First-principles data

GeY (No. 141), (0 0 1) facet, 16.0 Å thick film by r2SCAN => mean nearest-neighbour (NN) spacing 2.883 angstrom, film thickness t from the outermost nuclear positions 13.60 angstrom, closest atom–atom distance 2.745 angstrom
Mg₃Rh₄Ti (No. 166), (10-10) facet, 5.0 Å thick film by r2SCAN => mean nearest-neighbour (NN) spacing 2.508 angstrom, film thickness t from the outermost nuclear positions 4.049 angstrom, closest atom–atom distance 2.295 angstrom
Co₈Ga (No. 139), (0 0 1) facet, 3.5 Å thick film by PBEsol => mean nearest-neighbour (NN) spacing 2.353 angstrom, film thickness t from the outermost nuclear positions 2.334 angstrom, closest atom–atom distance 2.332 angstrom
PtRh (No. 166), (10-11) facet, 9.4 Å thick film by r2SCAN => mean nearest-neighbour (NN) spacing 2.662 angstrom, film thickness t from the outermost nuclear positions 8.598 angstrom, closest atom–atom distance 2.605 angstrom
NiPd₂Sb₆ (No. 162), (10-10) facet, 5.7 Å thick film by r2SCAN => mean nearest-neighbour (NN) spacing 2.538 angstrom, film thickness t from the outermost nuclear positions 3.370 angstrom, closest atom–atom distance 2.507 angstrom
LaRhNiSnSb (P4/nmm), (100) surface, 8.8 Å film by r2SCAN => mean nearest-neighbour (NN) spacing 2.663 angstrom, film thickness t from the outermost nuclear positions 7.056 angstrom, closest atom–atom distance 2.449 angstrom
Hf2NbGa, (110) film, about 7 Å thick, with Al for the outermost Ga by PBEsol => mean nearest-neighbour (NN) spacing 2.847 angstrom, vertical distance between the top and bottom atoms 5.248 angstrom, d_NN between a substituted site and the rest of the film 2.907 angstrom
O₆Pb₂RuTa (No. 148), (11-20) facet, 5.6 Å thick film by r2SCAN => mean nearest-neighbour (NN) spacing 1.991 angstrom, film thickness t from the outermost nuclear positions 4.945 angstrom, closest atom–atom distance 1.763 angstrom
AlMgY (No. 194), (10-10) facet, 8.7 Å thick film by r2SCAN => mean nearest-neighbour (NN) spacing 2.978 angstrom, film thickness t from the outermost nuclear positions 7.482 angstrom, closest atom–atom distance 2.930 angstrom
Cu2ZnBr4 (I-42m), (101) surface, 5.0 Å film by HSE06 => mean nearest-neighbour (NN) spacing 2.369 angstrom, film thickness t from the outermost nuclear positions 3.838 angstrom, closest atom–atom distance 2.361 angstrom
YSc4Pd5 (P4/mmm), (101) surface, 9.8 Å film by r2SCAN => mean nearest-neighbour (NN) spacing 2.742 angstrom, film thickness t from the outermost nuclear positions 8.737 angstrom, closest atom–atom distance 2.652 angstrom
RbBrF6 (R-3m), (11-20) surface, 11.7 Å film by HSE06 => mean nearest-neighbour (NN) spacing 1.997 angstrom, film thickness t from the outermost nuclear positions 10.61 angstrom, closest atom–atom distance 1.818 angstrom